Simulation summary

Task: estimate the r²SCAN result for L12 Ni3Co in Pm-3m (+0.8% biaxial strain in the (001) plane) (remark: doubtful: the cells may be in different spin or electronic states, so their differences needn't come from the stated change).
Answer: density 9.212 g/cm³, mean distance to the nearest neighbour 2.455 Å, shortest distance from Co to its first shell of neighbours 2.455 Å and strain normal to the (001) plane -1.772 %